First-principles data

AlCuNiTi (#216)
functional: PBEsol
remark: without LO-TO splitting
highest zone-center phonon: 313 cm⁻¹

PdNiAuIn2 (P3m1), (11-20) surface, 6.5 Å film
functional: HISS
remark: doubtful: it includes the strain energy of another functional's geometry
surface energy: 1.07 J/m²

Zn13Au3 (#38), neutral Zn on the Au site (ZnAu) (next to 1 Au and 11 Zn), 32-atom simulation cell, Au-rich chemical potentials
functional: PET-OMat-S (machine-learned potential)
formation energy: 0.69 eV

(100) In8Ag surface (#139), 14.7 Å thick
functional: r2SCAN+rVV10
work function: 4.06 eV

HgCd2Se3 (#146), Mg at the Cd position (MgCd) (site 2 of 2), substituted fraction x = 1/8
functional: HSE06
calculated widest gap near the Fermi level: 1.055 eV
calculated gap between filled and empty levels: 1.055 eV

Mo3S4 (#148), Cl at the S position (ClS) (3-fold site), substituted fraction x = 1/16
functional: HSE06
calculated widest gap near the Fermi level: 0.755 eV
calculated gap between filled and empty levels: 0.000 eV
lab value: undoped Mo3S4 (Mo6PbS8 type, R-3): band gap 0 eV (a metal, no gap)

Cu2HPS4 (P1)
functional: r2SCAN
remark: doubtful
electron effective mass: 0.53 electron masses

delafossite silver aluminate (#166), H at the O position (HO), substituted fraction x = 1/14
functional: PBEsol
substitution energy: 4.67 eV

SrCaCu2P2 (P-3m1), (11-20) surface, 4.0 Å film
functional: N12
ionization energy: 3.25 eV

(100) indium phosphide surface (#136), 7.2 Å thick
functional: r2SCAN
surface energy: 0.48 J/m²
lab value: InP (F-43m): surface energy 0.86 J/m² ((110) face, fracture surface energy)

PdTlF3 (#221), neutral vacancy on the F sublattice (VF), simulation box of 40 atoms
functional: r2SCAN+SOC
density of states within about 0.4 eV of the Fermi level: 0.293 states/eV per atom

Ge5Si4C (R3m), (11-20) surface, 7.6 Å film
functional: HSE06
remark: doubtful: it includes the strain energy of another functional's geometry
surface energy: 0.96 J/m²